Simulation summary

Compound; Case; Method; Shortest nonbonded distance from adsorbate Ga to surface Cl [Å]
GaEt3 adsorbed on Si(111), with one Cl on each top Si atom; coverage 0.87 per nm², intact; r2SCAN+rVV10; 3.17